Simulation summary

Compound; System; Functional; Remark; Segregation energy relative to an interstitial site in bulk W (negative = favorable segregation) [eV]
C at the Σ11 (332)[1-10] symmetric tilt grain boundary in bcc W; most stable interstitial site, one solute atom per 0.94 nm²; DFT-r2SCAN; this method missed its lab check; -2.80